Formula & Method & Ni-I distance (new bond in the first product) [Å] & Ni-I Mayer bond order (new bond in the first product) & Hirshfeld charge on the Ni in the first product [e] \\
\hline
vapor-phase ligand metathesis of NiCl$_2$ with AlI$_3$ giving NiClI and AlClI$_2$ & ωB97X-D3(BJ) & 2.37 & 1.31 & 0.34 \\